Calculated properties

r²SCAN run on As substituting for Ge in plane 3 (site 1, 4 Ge neighbors) at the a-Ti0.50Ge0.50/Ge interface, sample 2 finished: V_doped − V_undoped = 5.12 Å^3, remaining energy difference once the dopant is removed = 0.00074 eV, residual volume change after dopant removal (absolute value) = 0.13 Å^3
r²SCAN run on C for Si in plane 2 (site 4, with 1 Ti and 4 Si as neighbours) at a contact of amorphous Ti0.50Si0.50 on Si, sample 7 finished: V_doped − V_undoped = -3.35 Å^3, remaining energy difference once the dopant is removed = 0.012 eV, residual volume change after dopant removal (absolute value) = 2.7 Å^3
r²SCAN run on Se-for-Si substitution at plane 4, site 6 (4-fold coordinated by Si) in wide sample 8 of the a-Ti0.50Si0.50-on-Si contact finished: V_doped − V_undoped = 5.85 Å^3, remaining energy difference once the dopant is removed = 0.00071 eV, residual volume change after dopant removal (absolute value) = 0.087 Å^3
r²SCAN run on Si-site Sn at the junction of amorphous Ti0.50(Si,Ge)0.50 with Si0.5Ge0.5 (sample no. 13, layer 4, site no. 1, local environment: 2 Ge, 2 Si) finished: V_doped − V_undoped = 6.64 Å^3, remaining energy difference once the dopant is removed = 0.00075 eV, residual volume change after dopant removal (absolute value) = 0.12 Å^3
r²SCAN run on B for Ge in plane 1 (site 3, with 1 Ti, 2 Ge and 1 Si as neighbours) at a contact of amorphous Ti0.33(Si,Ge)0.67 on Si0.5Ge0.5, sample 2 finished: V_doped − V_undoped = -2.26 Å^3, remaining energy difference once the dopant is removed = -0.00059 eV, residual volume change after dopant removal (absolute value) = 0.096 Å^3
r²SCAN run on As for Si in the film (site 1, with 3 Ti and 2 Si as neighbours) at a contact of amorphous Ti0.50Si0.50 on Si, sample 7 finished: V_doped − V_undoped = 2.31 Å^3, remaining energy difference once the dopant is removed = 0.00023 eV, residual volume change after dopant removal (absolute value) = 0.045 Å^3
r²SCAN run on Si-site P at the junction of amorphous Ti0.62(Si,Ge)0.38 with Si0.5Ge0.5 (sample no. 2, layer 3, site no. 1, local environment: 1 Ge, 3 Si) finished: V_doped − V_undoped = -2.78 Å^3, remaining energy difference once the dopant is removed = 0.0013 eV, residual volume change after dopant removal (absolute value) = 0.32 Å^3
r²SCAN run on S replacing Ge in layer 3 at an amorphous Ti0.62(Si,Ge)0.38 contact to Si0.5Ge0.5 (sample 3, site 3, nearest neighbours: 1 Ti, 1 Ge, 2 Si) finished: V_doped − V_undoped = -2.65 Å^3, remaining energy difference once the dopant is removed = 0.00026 eV, residual volume change after dopant removal (absolute value) = 0.16 Å^3
r²SCAN run on Sb for Si in plane 1 (site 3, with 4 Co and 2 Si as neighbours) at a contact of amorphous Co0.50Si0.50 on Si, sample 2 finished: V_doped − V_undoped = 9.54 Å^3, remaining energy difference once the dopant is removed = 0.00026 eV, residual volume change after dopant removal (absolute value) = 0.0085 Å^3
r²SCAN run on As in a void of the film (site 3, with 3 Ti, 2 Ge and 2 Si as neighbours) at a contact of amorphous Ti0.50(Si,Ge)0.50 on Si0.5Ge0.5, sample 17 finished: V_doped − V_undoped = 16.2 Å^3, remaining energy difference once the dopant is removed = 5e-05 eV, residual volume change after dopant removal (absolute value) = 0.20 Å^3
r²SCAN run on Si0.5Ge0.5 contacted by amorphous Ti0.50(Si,Ge)0.50 (wide sample 9) with C in place of Ge at site 5 of plane 3 (neighboring atoms: 2 Ge, 2 Si) finished: V_doped − V_undoped = -16.3 Å^3, remaining energy difference once the dopant is removed = 0.00044 eV, residual volume change after dopant removal (absolute value) = 0.082 Å^3
r²SCAN run on As for Ge in plane 3 (site 2, with 3 Ge and 1 Si as neighbours) at a contact of amorphous Ni0.50(Si,Ge)0.50 on Si0.5Ge0.5, sample 3 finished: V_doped − V_undoped = 0.577 Å^3, remaining energy difference once the dopant is removed = 0.00058 eV, residual volume change after dopant removal (absolute value) = 0.059 Å^3